DFT results

- Sr2P2O7 (Pnma), electrons: r2SCAN with spin–orbit coupling Seebeck coefficient at 300 K (doping 1e+18 per cm³) -409 μV/K, Seebeck coefficient at 300 K (doping 1e+19 per cm³) -218 μV/K, Seebeck coefficient at 300 K (doping 1e+20 per cm³) -72 μV/K
- Cs2P3 (Fmmm), holes: r2SCAN with spin–orbit coupling (remark: The undoped crystal's own electrons and holes change the coefficient by 10 μV/K or more up to 10¹⁸ per cm³ at 900 K, and the second set's often at heavier doping and lower temperature too. Those values hang on the gap, and on giving electrons and holes the same relaxation time. r2SCAN usually makes a gap too narrow. HSE06 gives these bands a gap of 1.37 eV) highest power factor over relaxation time (300 K) 4.3 ×10¹⁰ W/(m K² s), highest power factor over relaxation time (600 K) 12 ×10¹⁰ W/(m K² s), highest power factor over relaxation time (900 K) 18 ×10¹⁰ W/(m K² s)
- beta-SrUO₄, temp. 300 K: r2SCAN meta-GGA median free path (heat carriers) 4.7 nm, median speed (heat carriers) 2.3 km/s, median lifetime (heat carriers) 2.5 ps
- SiTe (Cmc2₁, No. 36), temp. 300 K: r2SCAN+rVV10 lattice thermal conductivity (a) 13 W/(m K), lattice thermal conductivity (b) 1.6 W/(m K), lattice thermal conductivity (c) 14 W/(m K)